Simulation summary

SrNiPdSi2 (I-4m2); r²SCAN; interband ε_2 at 0.5 eV: 61; interband ε_2 at 0.75 eV: 30; interband ε_2 at 1 eV: 17; interband ε_2 at 1.25 eV: 12; interband ε_2 at 1.5 eV: 10; interband ε_2 at 2 eV: 7.5
AuInSe2 (P-1); r2SCAN+rVV10; hole effective mass at 22° from the normal to the ac plane: 0.56 m_0; hole effective mass at 14 degrees from the crystallographic a direction: 1.1 m_0; effective mass of holes at an angle of 20° to [111]: 3.0 m_0
YbFe2O4 (C2/m); r2SCAN+U; CIE 1976 lightness: 42; redness (a*): 3; b* coordinate in CIELAB colour space: -1; chroma (C*_ab): 3
Ba2PtSnO6 (R-3m); r²SCAN; Sn-site V_zz: -0.24 ×10²¹ V/m²; (V_xx − V_yy)/V_zz at the Sn site: 0.00
BaAg (Cmcm); r²SCAN; unscreened free-carrier plasma energy ħω_p: 3.71 eV; minimum Drude plasma frequency over polarization directions: 2.96 eV; position of the lowest plasmon resonance: 7.38 eV; LSPR quality factor −ε′/ε″ (λ = 633 nm): 0.56; percentage of solar radiation absorbed by an opaque slab: 43 %; visible transmittance T_vis at a film thickness of 10 nm: 48 %
YAmN2 (R-3m); HSE06; calculated band gap in one spin channel: 1.92 eV
Ta6Mo5Ir (Immm); r²SCAN; Re(ε) at 633 nm: 1.0; optical dielectric constant (imaginary part, 633 nm): 28
KTaSiO5 (C2/c); HSE06; calculated band-gap energy: 5.12 eV
Ba6RhAs2I3 (C2/m); HSE06; calculated band-gap energy: 1.95 eV
Mo2Pd9Cu (P4/mmm); r²SCAN; 4d-projected local density of states at the Fermi level per eV per molybdenum atom: 1.48; 4d-projected local density of states at the Fermi level per eV per palladium atom: 0.27; 3d-projected local density of states at the Fermi level per eV per copper atom: 0.25
InVF6 (R-3); r2SCAN+U; mean In Bader volume: 11.1 Å³; mean V Bader volume: 7.7 Å³; mean F Bader volume: 14.9 Å³
PrPdSn (Pnma); r²SCAN; bulk modulus B: 88 GPa
Ba5B4TeO14 (P4/mnc); r²SCAN; ab-plane hole mass: 14 m_0; hole effective mass along [001]: 2.3 m_0
Zr3Ru (Immm); r²SCAN; modulus of elasticity in shear: 59.8 GPa; Young modulus: 154 GPa; Poisson coefficient: 0.28; mass per unit volume: 7.74 g/cc; bulk modulus −V(∂P/∂V): 119 GPa; universal anisotropy factor A_U: 0.26
LaAgIn3 (C2/m); r²SCAN; DOS at the Fermi level: 0.39 per eV per atom
Sr2FeIr (R3m), 193Ir Mössbauer parameters; r2SCAN+rVV10; isomer shift (IS) at the Ir site relative to Ir metal: 2.36 mm/s